Computed values

Compound	Symmetry	System	Theory	Remark	Result
KAgF2	P63/mmc	-	r2SCAN	-	calculated band gap Eg 2.10 eV
tetragonal Hf₅Zn	P4/mmm, no. 123	-	HSE06	-	DOS near EF (about ±0.4 eV) 0.782 states/eV per atom
monoclinic Ga₂PAs	C2/m, no. 12	-	PBEsol	-	heat of formation -0.23 eV/atom
monoclinic CaZrHf₂O₇	C2, no. 5	(001) in-plane biaxial strain of +2%	HSE06	without LO-TO splitting	top zone-centre optical mode 828 cm^-1
trigonal BeZnTe₂	P3m1, no. 156	(0001) in-plane biaxial strain of -0.75%	r2SCAN+D3(BJ)	-	calculated Eg^dir 2.389 eV
trigonal CaMn₂P₂	P3̄m1, no. 164	uniaxially strained by +0.75% along [0001]	HSE06	doubtful	total energy per atom referenced to zero strain 0.313 meV atom⁻¹; longitudinal stress in uniaxial tension (+) or compression (−) 0.705 GPa
SnGePAs	R3m	-	PET-OMat-S (machine-learned potential)	-	V/N 25.8 Å³ per atom
monoclinic K₄PdPtS₄	Cm, no. 8	-	r2SCAN+D3(BJ)-ATM+SOC	-	heat of formation -1.14 eV/atom
MgCd2O3	Immm	-	PBEsol	-	heat of formation -1.60 eV/atom
In2Al2Sb3As	R3m	-	MACE-MPA-0 (machine-learned potential)	-	elastic tensor component C44 18.16 GPa; Poisson's ratio (Voigt–Reuss–Hill average) 0.304; estimated Vickers hardness (empirical correlation) 3.158 GPa; longitudinal sound velocity vl (polycrystalline) 3.929 km/s; vt (polycrystal) 2.084 km/s; Debye temperature from elastic constants 220.3 K
tetragonal Zr₈CuAgGa₂	P422, no. 89	-	PET-OMat-S (machine-learned potential)	-	shear modulus (VRH average) 26.29 GPa; Hill Young's modulus EH 72.25 GPa; highest phonon frequency at q = 0 for the cell used in the calculation 238.6 cm^-1; mixing enthalpy with respect to I422 Zr₄CuGa and I422 Zr₄AgGa -0.301 meV atom⁻¹; Poisson's ratio (Voigt–Reuss–Hill average) 0.374; longitudinal sound velocity vl (polycrystalline) 4.305 km/s
Cs2ScAlTe4	C2	-	r2SCAN+D3(BJ)	-	direction-averaged optical dielectric constant 4.514; isotropically averaged refractive index n(λ → ∞) 2.125
cubic HfPtCu₄	F4̄3m, no. 216	-	sX-LDA	-	DOS near EF (about ±0.2 eV) 0.301 states/eV per atom
monoclinic Ca₂Mg₂PAsI₂	P2/m, no. 10	-	PBEsol	-	heat of formation -1.17 eV/atom
orthorhombic TiRh₂	Cmmm, no. 65	(001) in-plane biaxial strain of +0.5%	PBEsol	-	calculated band gap Eg 0.00 eV
tetragonal Rh₂Ni₄AlGe₅	I4/mmm, no. 139	-	PBEsol	-	heat of formation -0.29 eV/atom
tetragonal V₃Se₂	I4/mmm, no. 139	-	r2SCAN+rVV10	-	lowest q = 0 optical phonon frequency ν_opt (minus sign if imaginary) 56.95 cm^-1
orthorhombic Ni₅ZnAl₂	Cmmm, no. 65	-	r2SCAN	-	a 6.678 Å; lattice constant b 7.346 Å; lattice constant c 3.673 Å; crystal density 7.607 g/cm³; ⟨dNN⟩ 2.447 Å
rhombohedral Ir₄NiSi₂	R3̄m, no. 166	(0001) in-plane biaxial strain of +1.5%	r2SCAN	without LO-TO splitting	top zone-centre optical mode 376 cm^-1
cubic Nb₆IrNi	Pm3̄, no. 200	-	MACE-MPA-0 (machine-learned potential)	-	heat of formation -0.26 eV/atom
orthorhombic Ba₃CaO₄	Cmmm, no. 65	-	PBEsol+D3	-	heat of formation -2.86 eV/atom
rhombohedral Ga₃Al₂P₂Sb₃	R3m, no. 160	-	SevenNet-0 (machine-learned potential)	-	heat of formation -0.27 eV/atom
orthorhombic TiW₂Sn	Ama2, no. 40	-	SevenNet-0 (machine-learned potential)	-	bulk modulus B0 231 GPa
orthorhombic Zr₅Nb₃Pd₂	Amm2, no. 38	-	PET-MAD-S 1.6 (machine-learned potential)	-	heat of formation -0.11 eV/atom